| Formula | Symmetry | System | Theory | Remark | Substitution energy E_sub [eV] |
|---|---|---|---|---|---|
| GaV2C | P63/mmc | Cr-for-vanadium substitution (Cr_V), on 1 of 16 sublattice sites | r2SCAN | - | 1.16 |
| AlAg2Te3 | Cc | Sb-for-Te substitution (SbTe) (site 3 of 3), on 1 of 18 sublattice sites | PBEsol | doubtful: the cells may differ in a second way, such as a distortion that only some of them made, so their differences needn't come from the stated change | 0.64 |
| CaNi3O4 | Pm-3n | P substituting for O, 1 in 16 | r2SCAN | - | 4.57 |
| OsRb2CsO4 | I-4m2 | Ir-for-Os substitution (IrOs), on 1 of 4 sublattice sites | LDA | doubtful: it includes the strain energy of another functional's geometry | 1.36 |
| Ag3PS4 (silver tetrathiophosphate) | Pmn21 | Ir-for-P substitution (IrP), on 1 of 4 sublattice sites | rVV10 | doubtful: it includes the strain energy of another functional's geometry | 1.57 |
| CuURbS3 | Cmcm | Cl-for-S substitution (ClS) (5-fold site), on 1 of 18 sublattice sites | PBEsol | - | 0.24 |
| NbIr | P4/mmm | Bi substituting for Nb, 1 in 16 | HSE06 | - | 1.99 |
| zinc blende ZnTe | - | Mn-for-Zn substitution (MnZn), on 1 of 16 sublattice sites | SevenNet-l3i5 (machine-learned potential) | - | 0.66 |
| In5CuNi6 | P-6m2 | Zn-for-In substitution (ZnIn) (site 2 of 4), on 1 of 15 sublattice sites | LDA | doubtful: it includes the strain energy of another functional's geometry | 0.08 |
| orthorhombic perovskite GaYO3 | - | Hf-for-Y substitution (HfY), on 1 of 8 sublattice sites | r2SCAN+rVV10 | - | 3.22 |
| CdSrRb2As2 | P-4m2 | Li-for-Cd substitution (LiCd), on 1 of 4 sublattice sites | r2SCAN | - | 0.58 |
| Al2AuZr2 | P4/mbm | Ag-for-Au substitution (AgAu), on 1 of 8 sublattice sites | N12 | doubtful: it includes the strain energy of another functional's geometry | 1.02 |
| TiHf3S2Se6 | P3m1 | As-for-Se substitution (AsSe) (site 4 of 6), on 1 of 18 sublattice sites | r2SCAN+D3(BJ) | - | 2.28 |
| beta1-Cu3Al | Fm-3m | Ga substituting for Al, 1 in 8 | HSE06 | - | 0.26 |
| roquesite (CuInS2) | - | B substituting for Cu, 1 in 8 | HSE06 | doubtful | 3.46 |
| TeSe2 | - | S-for-Se substitution (SSe) in a sheet, on 1 of 24 sublattice sites | HSE06 | doubtful: it includes the strain energy of another functional's geometry | 0.16 |
| γ-gallium(II) selenide | R3m | W-for-Se substitution (WSe) (site 1 of 2), on 1 of 14 sublattice sites | r2SCAN+rVV10 | - | 6.49 |
| TiCl2 | Fmm2 | Zr substituting for Ti, 1 in 12 | HSE06+D3(BJ) | doubtful: it includes the strain energy of another functional's geometry | -0.54 |
| MgGeAs2 | I-42d | Se substituting for Ge, 1 in 8 | SevenNet-l3i5 (machine-learned potential) | - | 1.41 |
| Pb2K2O3 | I213 | Cl-for-O substitution (ClO), on 1 of 12 sublattice sites | SevenNet-0 (machine-learned potential) | - | 0.47 |
| Hg3SeTe2 | Imm2 | Zn-for-Hg substitution (ZnHg) (next to 2 Se and 2 Te), on 1 of 15 sublattice sites | PBEsol | - | -0.55 |
| W2Nb2SeTe7 | P3m1 | Bi-for-Te substitution (BiTe) (site 6 of 7), on 1 of 21 sublattice sites | PET-OMAD-S (machine-learned potential) | doubtful: it includes the strain energy of another functional's geometry | 1.18 |
| Hf3NiSi3 | C2/m | Co substituting for Ni, 1 in 6 | r2SCAN | - | 0.39 |
| r-Al2Ti | - | Co-for-Al substitution (CoAl) (next to 8 Al and 4 Ti), on 1 of 16 sublattice sites | LDA | - | 0.37 |
| rhombohedral antimony | R-3m | Pd on a lattice site (PdSb), on 1 of 32 sublattice sites | HSE06 | - | 0.09 |
| Ba5TaN4F2 | Cm | S substituting for N (4-fold site), 1 in 12 | r2SCAN+rVV10+SOC | doubtful: it includes the strain energy of another functional's geometry | -0.50 |
| Al2BP2As | P3m1 | Sb substituting for As (next to 4 Al), 1 in 8 | SCAN+rVV10 | doubtful: it includes the strain energy of another functional's geometry | 1.82 |
| Ba4SiCl4 | C2/m | Cs-for-Ba substitution (CsBa) (next to 4 Cl and 2 Si), on 1 of 12 sublattice sites | r2SCAN+D4 | doubtful | 1.22 |
| SiC (silicon carbide) | P3m1 | Zn-for-Si substitution (ZnSi) (site 4 of 5), on 1 of 20 sublattice sites | r2SCAN+rVV10 | - | 4.42 |
| SnPb3S2Se2 | Pmm2 | As-for-Se substitution (AsSe) (next to 6 Pb), on 1 of 8 sublattice sites | MACE-MPA-0 (machine-learned potential) | - | 1.41 |
| Al6PAs4Sb | Pm | Se substituting for Sb, 1 in 4 | MACE-MPA-0 (machine-learned potential) | - | -1.23 |
| MoZrSe3Te | P3m1 | S-for-Se substitution (SSe) (site 3 of 3), on 1 of 12 sublattice sites | rVV10 | - | -0.70 |